Simulation summary

Task: estimate the AM05 result for Nb7Ge in I4/mmm.
Answer: electronic DOS in a window of about ±0.2 eV centered on the Fermi energy 1.150 states/eV per atom

Task: estimate the DFT-LDA result for Cs3NbO4 in Imm2.
Answer: theoretical VBM–CBM gap 3.17 eV

Task: estimate the B1WC result for Ag$_{3}$AlGa$_{2}$S$_{6}$ in P31c (under uniaxial strain of +2.4% in the [11$\bar{2}$0] direction, other dimensions fixed).
Answer: theoretical smallest direct gap 2.223 eV

Task: estimate the rSCAN result for CdGeTeO6 in P-31c (remark: doubtful: it includes the strain energy of another functional's geometry).
Answer: energy relative to the ordered P312 structure -0.283 meV/atom

Task: estimate the MACE-MPA-0 (machine-learned potential) result for Ni$_{2}$PdCuIn$_{2}$ in P3m1.
Answer: V/N 15.0 Å³/atom

Task: estimate the DFT (r2SCAN) result for ZnSc$_{3}$AsTe$_{4}$ in P1.
Answer: V/N 33.9 Å³/atom

Q: What does DFT-LDA give for InGa$_{3}$Al$_{3}$Sb$_{7}$ in R3m?
A: The V/N is 28.9 Å³/atom.

Task: estimate the DFT (PBEsol) result for TiNb$_{4}$C$_{4}$ in I4/m (-2% [110] uniaxial strain).
Answer: electronic DOS in a window of about ±0.2 eV centered on the Fermi energy 0.474 states/eV per atom, E$_{strained}$ − E$_{unstrained}$ 6.281 meV/atom and uniaxial stress (+ tensile, − compressive) -8.518 GPa

Q: What does MACE-MPA-0 (machine-learned potential) give for Cr$_{3}$B$_{2}$ in P4/mbm?
A: The E$_{form}$ is -0.44 eV atom⁻¹.

Q: What does DFT (r2SCAN) give for NiTa2Cl12 in P-1 (remark: doubtful: it includes the strain energy of another functional's geometry)?
A: The E$_{form}$ is -1.44 eV atom⁻¹.

Task: estimate the PET-OMat-S (machine-learned potential) result for Mg$_{2}$Zn$_{4}$SeTe$_{5}$ in P3m1.
Answer: Hill shear modulus 17.03 GPa, VRH Young's modulus 44.61 GPa, elastic stiffness coefficient c$_{11}$ 64.55 GPa, elastic stiffness coefficient c$_{12}$ 26.39 GPa, elastic stiffness coefficient c$_{13}$ 23.29 GPa and elastic stiffness coefficient c$_{33}$ 77.02 GPa

Q: What does DFT (r2SCAN) give for Ba$_{8}$Cu$_{3}$Au$_{3}$Zn$_{2}$ in Fmm2 (ordered, space group Fmm2, 100% unlike pairs)?
A: The E$_{form}$ is -0.33 eV atom⁻¹.

Q: What does SCAN give for tetragonal BaTiO$_{3}$ in P4mm (+5.4% [100]/[001] shear strain)?
A: The onset energy of strong light absorption (abs. coeff. 10/μm) is 3.372 eV, the 589 nm reflectivity is 18.19 %, the 589 nm refractive index is 2.487, the imaginary part of the refractive index at 589 nm is 0.000, the 193 nm refractive index is 1.914 and the imaginary part of the refractive index at 193 nm is 0.806.
In the lab, unstrained BaTiO3 (P4mm) shows a refractive index of 2.4 (average).

Q: What does PET-OMAD-S (machine-learned potential) give for Mo$_{5}$Al$_{2}$C$_{2}$N in R$\bar{3}$m (5 GPa)?
A: The V/N is 12.1 Å³/atom.

Q: What does DFT (PBEsol) give for Ru$_{3}$PtNi$_{2}$ in P3m1 (remark: doubtful)?
A: The MCA energy (positive for easy-axis anisotropy) is 0.060 meV/atom and the uniaxial magnetocrystalline anisotropy constant K$_{u}$ (positive for easy axis) is 0.749 MJ/m³.

Task: estimate the HSE12s result for OsS$_{2}$Br$_{12}$ in C2/m (in the unit cell of OsSe$_{2}$Br$_{12}$).
Answer: net magnetic moment μ 0.13 μB/atom